Formula; Symmetry; System; measured; Method; Result
4H-SnS2; P63mc; sheet, 2 layers; bulk SnS2 (CdI2 type (C6), P-3m1): smallest direct gap 2.88 eV (direct transition, optical absorption); HSE06+D3(BJ); calculated lowest direct bandgap 2.512 eV
rhombohedral Sb2S3 (diantimony trisulfide); R-3m; two-dimensional (2D) nanosheet, number of layers: 1; bulk Sb2S3 (orthorhombic): band gap 1.7 eV (0 K, approximate); HSE06@PBE; calculated band gap 1.19 eV